DFT results

single zinc adatom supported on monolayer SnS2 in the 1T phase
functional: DFT (PBEsol)
remark: the same calculation in r2SCAN+rVV10 missed its lab check on barriers
E_a for hopping along the fast-diffusion direction: 0.859 eV

single H adatom on the Pd(100) surface
functional: DFT (PBEsol)
remark: the same calculation in r2SCAN+rVV10 missed its lab check on barriers
E_a for hopping along the fast-diffusion direction: 0.051 eV

single copper adatom on gold (111) subjected to 1.5% in-plane biaxial compression
functional: r²SCAN+rVV10
remark: not checked against measurements
E_a for hopping along the fast-diffusion direction: 0.110 eV

single cobalt adatom supported on monolayer ZrS2 in the 1T phase
functional: HSE06//r²SCAN+rVV10
remark: the same calculation in r2SCAN+rVV10 missed its lab check on barriers; the program warned about an electronic state; may depend on the cell and k-mesh; assumes that the spin changes freely along the path
E_a for hopping along the fast-diffusion direction: 0.524 eV

single N adatom on monolayer MoTe2
functional: HSE06//r²SCAN+rVV10
remark: the same calculation in r2SCAN+rVV10 missed its lab check on barriers; the adatom is metastable, as it's lower once it enters or rearranges the surface; it may sink or react before it hops; the saddle lies beneath the surface
E_a for hopping along the fast-diffusion direction: 1.807 eV

single Hf adatom on the Nb(110) surface
functional: r²SCAN+rVV10
remark: this method missed its lab check on barriers
E_a for hopping along the fast-diffusion direction: 0.263 eV

a single Co adatom on Mo(110) with Cr in a quarter of its top layer
functional: r²SCAN+rVV10
remark: not checked against measurements; functionals disagree on its spin; the added element's arrangement is assumed
E_a for hopping along the fast-diffusion direction: 0.399 eV
activation barrier for atomic exchange between the adatom and the surface layer: 1.810 eV

single Si adatom on the Al(110) surface
functional: r²SCAN+rVV10 in VASP
remark: this method missed its lab check on barriers
E_a for hopping along the fast-diffusion direction: 0.810 eV

a single In adatom on 4H-SiC(0001), with one H on each top Si atom
functional: r²SCAN+rVV10
remark: this method missed its lab check on barriers; may depend on the cell and k-mesh
E_a for hopping along the fast-diffusion direction: 0.025 eV

single W adatom on the Cu(100) surface whose outermost layer is one-quarter Pt
functional: DFT (PBEsol)
remark: not checked against measurements; a lower site may have been missed; the adatom is metastable, as it's lower once it enters or rearranges the surface; functionals disagree on its spin; the added element's arrangement is assumed
E_a for hopping along the fast-diffusion direction: 0.961 eV
activation barrier for atomic exchange between the adatom and the surface layer: 0.476 eV

isolated Mn adatom on Ta(110) under 3% biaxial tensile strain
functional: DFT (PBEsol)
remark: not checked against measurements
E_a for hopping along the fast-diffusion direction: 0.453 eV

isolated Sb adatom on the clean, Ti-terminated TiN(111) surface
functional: r²SCAN+rVV10
remark: this method missed its lab check on barriers; the program warned about an electronic state; the slab's magnetism may be an artefact
E_a for hopping along the fast-diffusion direction: 0.140 eV

a single Sn adatom on bare TiC(100)
functional: r²SCAN+rVV10
remark: this method missed its lab check on barriers
E_a for hopping along the fast-diffusion direction: 0.072 eV

single S adatom on clean GaN(10-10)
functional: r²SCAN+rVV10
remark: this method missed its lab check on barriers; the search for paths was incomplete; assumes that the spin changes freely along the path
E_a for hopping along the fast-diffusion direction: 1.368 eV

a single Hf adatom on Rh(100)
functional: RPBE
remark: the same calculation in r2SCAN+rVV10 missed its lab check on barriers
E_a for hopping along the fast-diffusion direction: 0.934 eV
activation barrier for atomic exchange between the adatom and the surface layer: 1.267 eV

isolated Sb atom on Ru(0001) precovered with 1 ML of fcc-site H
functional: RPBE
remark: the same calculation in r2SCAN+rVV10 missed its lab check on barriers
E_a for hopping along the fast-diffusion direction: 1.032 eV

individual copper adatom on a two-monolayer pseudomorphic ruthenium film on Pt(111)
functional: r²SCAN+rVV10
remark: not checked against measurements; the added element's arrangement is assumed
E_a for hopping along the fast-diffusion direction: 0.130 eV

a single V adatom on Si(111), with one Cl on each top Si atom
functional: r²SCAN+rVV10
remark: this method missed its lab check on barriers; a lower site may have been missed; the adatom is metastable, as it's lower once it enters or rearranges the surface; it may sink or react before it hops; may depend on the cell and k-mesh
E_a for hopping along the fast-diffusion direction: 0.410 eV

single Zn adatom on the Fe(100) surface
functional: r²SCAN+rVV10
remark: this method missed its lab check on barriers
E_a for hopping along the fast-diffusion direction: 0.561 eV
activation barrier for atomic exchange between the adatom and the surface layer: 0.883 eV

isolated Ni adatom on graphene under 1.5% biaxial tensile strain
functional: r²SCAN+rVV10
remark: this method missed its lab check on barriers
E_a for hopping along the fast-diffusion direction: 0.297 eV

single Sn adatom on the Re(0001) surface
functional: r²SCAN+rVV10
remark: this method missed its lab check on barriers
E_a for hopping along the fast-diffusion direction: 0.138 eV

a single Mg adatom on bare GaAs(110)
functional: rev-vdW-DF2
remark: the same calculation in r2SCAN+rVV10 missed its lab check on barriers
E_a for hopping along the fast-diffusion direction: 0.683 eV
activation energy for surface diffusion by hopping, second-lowest-barrier direction: 1.034 eV

single germanium adatom on the bare NiSi(010) surface indexed in the Pnma setting with b as the smallest lattice parameter
functional: RPBE
remark: the same calculation in r2SCAN+rVV10 missed its lab check on barriers; probably depends on the cell's size; the thin slab distorts; the surface is metastable, as it has a lower form
E_a for hopping along the fast-diffusion direction: 0.718 eV
activation energy for surface diffusion by hopping, second-lowest-barrier direction: 0.902 eV

single Si adatom on monolayer WSe2
functional: HSE06//r²SCAN+rVV10
remark: the same calculation in r2SCAN+rVV10 missed its lab check on barriers; assumes that the spin changes freely along the path
E_a for hopping along the fast-diffusion direction: 0.390 eV

isolated Ta adatom on Ir(111) under 3% biaxial tensile strain
functional: RPBE
remark: not checked against measurements
E_a for hopping along the fast-diffusion direction: 0.562 eV

a single Sb adatom on Ag(100)
functional: RPBE
remark: the same calculation in r2SCAN+rVV10 missed its lab check on barriers
E_a for hopping along the fast-diffusion direction: 0.718 eV
activation barrier for atomic exchange between the adatom and the surface layer: 0.553 eV

single Zr adatom on the W(211) surface
functional: DFT (PBEsol)
remark: the same calculation in r2SCAN+rVV10 missed its lab check on barriers
E_a for hopping along the fast-diffusion direction: 0.544 eV
activation energy for surface diffusion by hopping, second-lowest-barrier direction: 2.860 eV
activation barrier for atomic exchange between the adatom and the surface layer: 2.212 eV

a single Mn adatom on Ti(0001) under 3% of biaxial tension
functional: r²SCAN+rVV10
remark: not checked against measurements; the search for paths was incomplete; functionals disagree on its spin
E_a for hopping along the fast-diffusion direction: 0.034 eV

isolated Sn adatom on an h-BN monolayer
functional: HSE06//r²SCAN+rVV10
remark: the same calculation in r2SCAN+rVV10 missed its lab check on barriers
E_a for hopping along the fast-diffusion direction: 0.163 eV

single palladium adatom supported on monolayer PtS2 in the 1T phase
functional: DFT (PBEsol)
remark: the same calculation in r2SCAN+rVV10 missed its lab check on barriers
E_a for hopping along the fast-diffusion direction: 0.108 eV

single Ta adatom on the Hf(0001) surface
functional: r²SCAN+rVV10
remark: this method missed its lab check on barriers; the slab's magnetism may be an artefact
E_a for hopping along the fast-diffusion direction: 0.078 eV

a single Si adatom on bare TaC(100)
functional: RPBE
remark: the same calculation in r2SCAN+rVV10 missed its lab check on barriers
E_a for hopping along the fast-diffusion direction: 0.576 eV